La substituting for Hf at the (011) twin boundary in monoclinic HfO2, substituting on the most compressed Hf site, charge -1, one solute atom per 1.13 nm² | DFT-r2SCAN (remark: not checked against measurements; no finite-size charge correction; the two grains differ in potential) | solute segregation energy, referenced to a substitutional site in bulk HfO₂ (negative values favour segregation) -0.66 eV